Calculated properties

With r²SCAN+rVV10, we obtain for monoclinic Er$_2$PaRb$_2$Te$_6$ in No. 12 a closest Er–Te contact distance of 3.05 Å, a closest Pa–Te contact distance of 3.09 Å and a closest Rb–Te contact distance of 3.62 Å. With r²SCAN, we obtain for hexagonal IrRh$_2$Sn$_3$Y$_3$ in No. 189 a closest Ir–Sn contact distance of 2.76 Å, a closest Rh–Sn contact distance of 2.79 Å and a closest Y–Ir contact distance of 3.00 Å. With r²SCAN+U, we obtain for monoclinic Cl$_6$I$_2$In$_3$U in No. 12 a closest In–Cl contact distance of 2.69 Å, a closest U–Cl contact distance of 2.71 Å and a closest In–I contact distance of 2.79 Å. Calculations on trigonal H$_{12}$Ni$_2$Ra$_3$ in No. 164 with r²SCAN yield a closest Ni–H contact distance of 1.55 Å and a closest Ra–H contact distance of 2.77 Å.